Calculated properties

compound, space group, system, theory, "avg. 1NN radial relaxation around the defect (+ outward, − inward) [Å]", maximum host-atom displacement [Å]
InAl7P2As6, Pm, "neutral antisite As on the P sublattice (next to 4 Al), 32-atom supercell", r2SCAN, 0.051, 0.061